DFT results

Within DFT (PBEsol), Ag4Ti2SeSTe4 (Cm) (remark: doubtful: the cell and its end members may not have kept one structure) is found to have an E_mix (ref. Ag2TiSeTe2 and Ag2TiSTe2, both Cmc21) of 41.63 meV atom⁻¹.